1. orthorhombic Li2BeGeO4 (space group Pmn2_1): r2SCAN meta-GGA formation energy -2.35 eV/atom
2. hexagonal ThCuTl (space group P6_3mc): r2SCAN meta-GGA formation energy -0.21 eV/atom
3. rhombohedral Li2Ca2(CO3)3 (space group R32): r2SCAN meta-GGA formation energy -2.24 eV/atom
4. orthorhombic LaAu (space group Pnma): r2SCAN meta-GGA formation energy -0.90 eV/atom